First-principles data

When an atomic N adsorbate on the (111)-oriented surface of cubic Ir (Fm-3m) (unreconstructed vicinal (332), close-packed B-type steps (triangular microfacet), terrace width 12.5 Å, one N per 8.1 Å of step length, N in an fcc site at the step, bound to 2 step-edge and 1 terrace Ir) is calculated with PBEsol (remark: not checked against measurements; on a coarse k-mesh; may be a saddle), the relative energy (lowest-energy step site set to zero) is 0.20 eV.